Computed values

crystal  symmetry  method  n-type pinning energy below the G0W0 conduction band minimum [eV]
Ba2SeO5  I4mm, No. 107  r2SCAN+rVV10 for the defects, against the other code's G0W0 band edges  1.72
foordite (tin niobate)  -  r2SCAN for the defects, against the other code's G0W0 band edges  0.30